Simulation summary

| formula | symmetry | functional | remark | energy of mixing from La2OS2 and La2OSe2 in the Pnma structure [meV/atom] |
|---|---|---|---|---|
| La₂OSeS | Pmn2₁, #31 | PBE | doubtful: it includes the strain energy of another functional's geometry | -4.215 |